Simulation summary

| compound | symmetry | case | functional | remark | defect formation energy of dissolved Cu, W-rich chemical potentials, bulk Cu reference [eV] | defect formation energy of dissolved Cu, N-rich chemical potentials, bulk Cu reference [eV] |
|---|---|---|---|---|---|---|
| WN | Pm-3m | Cu on W's site, rich limits set by the pure elements or spontaneous vacancies, ignoring other compounds | RPBE on r2SCAN geometries | not checked against measurements | 2.94 | 2.46 |